Simulation summary

According to HSE06, Na$_4$CdZnSi$_4$O$_{12}$ (C2) has a calculated band-gap energy of 5.24 eV.